Simulation summary

Calculations on LiSn₂As₂ (R-3m) with r2SCAN meta-GGA yield a density of states within about 0.2 eV of the Fermi level of 0.289 states/eV per atom. Calculations on a neutral S vacancy in a sheet of Ge2SSe (32-atom cell) with PBE0@PBE yield a calculated widest gap near the Fermi level of 1.724 eV and a calculated gap between filled and empty levels of 1.724 eV. Calculations on Th₃Sc (Pm-3m) with PET-MAD-S 1.6 (machine-learned potential) yield a transverse speed of sound in a polycrystal of 1.409 km/s and an elastic Debye temperature of 154.0 K. Calculations on a neutral vacant Mg site (VMg) in MgB₂Si₂ (P2₁/c) (30-atom supercell) with r2SCAN meta-GGA yield a mean outward shift of the defect site's first shell of neighbours of -0.018 Å and a largest shift of a host atom of 0.128 Å. With DFT (PBE), we obtain for the (11-20) surface of CoAg (P-6m2) (4.1 Å film) a density of states within about 0.2 eV of the Fermi level of 0.971 states/eV per atom, a spin polarisation near the Fermi level of -64.91 % and a largest spin moment on one atom of 1.940 μB. Calculations on the wurtzite aluminum phosphide(11-20) surface (P6₃mc) (thickness t = 7.8 Å) with PBE+rVV10L yield an ionization energy of 5.88 eV. With SCAN, we obtain for As substituting for Ge (site 2 of 3) in GeSi3 (R3) (1 in 6) (remark: doubtful: it includes the strain energy of another functional's geometry) a substitution energy of 0.55 eV. Calculations on Mn3Pt (P63/mmc) with PET-OMat-S (machine-learned potential) yield a formation energy of -0.21 eV per atom. Calculations on MoReS4 (Pm) with DFT-LDA yield a density of states within about 0.2 eV of the Fermi level of 0.467 states/eV per atom. Calculations on the Ru₃Al(010) surface (Immm) (thickness t = 8.6 Å) with optB88-vdW yield a calculated band gap of 0.00 eV. With DFT (PBEsol), we obtain for the PdCd₃(111) surface (Pm-3m) (thickness t = 7.2 Å) a mean distance to the nearest neighbour of 2.853 Å, a distance between the film's outermost nuclei of 5.097 Å and a shortest distance between two atoms of 2.763 Å. With r2SCAN+rVV10, we obtain for a two-dimensional crystal of BiSbTe₃ (R3m) (2 monolayers) (remark: doubtful) an electron affinity of 4.39 eV.